MgSiO3 post-perovskite in Cmcm, Nb substituting for Si, 1 in 12 by HSE (remark: doubtful: two programs disagree under PBEsol) => largest local magnetic moment (spin contribution) 0.514 μB
CaPtAl in Pbcm, neutral Pt-on-Ca antisite, 24-atom cell, from the pure elements by GGA-PBEsol => defect formation enthalpy ΔHf 1.2 eV